crystal, system, functional, remark, C 1s XPS peak position on a binding-energy scale zeroed at the adsorbate-free surface's vacuum level and calibrated with one measured line [eV]
α-cristobalite SiO2(101) with 4.9 single silanols per nm², "C atom (bonded to 3 H and O; one of 3 alike) of intact adsorbed Al(OMe)3, coverage 0.61 per nm²", HSE06 ΔSCF on r2SCAN+rVV10 geometries, "its lab check passed, but had no case like this", 291.81